When a Cs$_2$IrClBr$_5$(100) slab [I4mm] (7.4 Å film) is calculated with DFT (LDA), the density of states within about 0.2 eV of the Fermi level is 0.953 states/eV per atom, the spin polarisation near the Fermi level is -61.31 % and the largest spin moment on one atom is 0.528 μB. When Sr$_5$Ta$_3$SbO$_{15}$ [P3m1] is calculated with hybrid DFT (HSE06), the volume is 13.4 Å³/atom.